B diffusion along the Σ13 (31-40)[0001] symmetric tilt grain boundary in hcp Ru
functional: r2SCAN
remark: this method missed its lab check
migration activation energy E_m of the B interstitial along [0001]: 1.13 eV
migration activation energy E_m of the B interstitial along [5-720]: 2.30 eV

B diffusion along the coincidence interface of Rh(111) with Al-terminated α-Al2O3(0001), 3:1 coincidence cell, rotation angle 30°, Al2O3 strained by -2.2% and -2.2%
functional: r2SCAN
remark: this method missed its lab check; an idealized interface; the cell's two interfaces act on each other across the thin layer
migration activation energy E_m of the B interstitial along [-101]: 1.27 eV
migration activation energy E_m of the B interstitial along [1-21]: 1.27 eV